crystal  symmetry  system  theory  remark  mean electron mass [electron masses]
Be$_{3}$MgS$_{3}$Se  Pmm2  -  mBEEF  doubtful  0.41
Cl$_{5}$Fr$_{4}$IK$_{2}$  P-3m1  P = 2 GPa  PBEsol  -  0.38
GeMg$_{6}$O$_{8}$  Fm-3m  under biaxial strain of +0.8% in the (001) plane  BLYP  -  0.38
Pb$_{3}$S$_{7}$Zn$_{4}$  Cm  -  PBEsol  -  0.70
ClCsO$_{2}$  Cmcm  under biaxial strain of +3% in the (100) plane  PBEsol  -  0.86
BiHfKO$_{6}$Ti  F-43m  -  HSE06  doubtful  0.29
CuLaO$_{3}$  Ama2  -  PBEsol  -  2.75
BaHf$_{2}$O$_{6}$Pb  Pmm2  +6.75% shear deformation between [001] and [010]  vdW-DF-cx  -  0.94
C5H4O3  P21/c  at 4 GPa  rVV10  -  2.42
Mg$_{3}$O$_{8}$P$_{2}$  Cmce  under biaxial strain of -2% in the (001) plane  PBEsol  -  0.44
C$_{14}$H$_{18}$Ag$_{2}$Cl$_{4}$N$_{2}$  C2/m  under biaxial strain of -1.5% in the (001) plane  r²SCAN+D3(BJ)  doubtful  1.51
Ag$_{3}$P$_{11}$  Cm  -  LDA  doubtful  0.30
C$_{4}$H$_{12}$Br$_{4}$FeAs  F-43m  +1.5% shear deformation between [001] and [110]  rVV10  doubtful  8.36
Mg$_{2}$PbSeTe$_{4}$Zn$_{2}$  Cm  keeping the HgMg$_{2}$Zn$_{2}$SeTe$_{4}$ lattice  PBEsol  -  0.23
BeHgZn2S3Se  Cm  -  r²SCAN  -  0.18
Br$_{3}$ClCs$_{2}$Ge  Immm  under biaxial strain of -2% in the (001) plane  vdW-DF-C09  -  0.17
BeCd$_{4}$Se$_{3}$Te$_{2}$  Imm2  keeping the BeZn$_{4}$Se$_{3}$Te$_{2}$ lattice  r²SCAN  -  0.17
CdHg3MgSe5  Imm2  -  r²SCAN  doubtful: the gap is so narrow that the bands may be inverted  0.04
Al$_{6}$SSe$_{5}$  P3m1  biaxially strained by +3% in the (0001) plane, cell otherwise fixed  PBEsol+D3  -  0.52
BiNa$_{2}$O$_{4}$Y  P2/m  -  HSE06  -  0.47
La2CrAlO6  P4/mmm  -  AM05  not the ground state  0.64
BiF$_{6}$Mo  R-3  -  PBEsol  -  0.85
As$_{4}$Li$_{2}$Mg$_{2}$Sr$_{3}$  P-3m1  -  BEEF-vdW  -  0.40
Cl$_{3}$Si  R-3  -  r²SCAN+D3(BJ)  doubtful: two programs disagree under rev-vdW-DF2  1.44
ClCs$_{2}$I$_{3}$Sr  Immm  -  mBJ  -  0.92
B$_{2}$NP  Pm  -  r²SCAN+rVV10  -  0.81
HfNb2WO10  P4  at 10 GPa  LDA  -  1.57
Se$_{2}$W  P-6m2  P = 1.5 GPa  GFN1-xTB (tight binding)  -  0.55
In6GaAlN8  P3m1  +2.4% biaxial strain in the (0001) plane  rSCAN  -  0.07
Cu2HgSiSeS2Te  Cm  +3% uniaxial strain along [001], other dimensions held  HSE06  -  0.16
SrLa2Se2F4  I4/mmm  -  PBEsol  -  0.50
Al$_{2}$N$_{5}$Sc$_{2}$Y  C2/m  under biaxial strain of -0.5% in the (001) plane  r²SCAN  -  0.40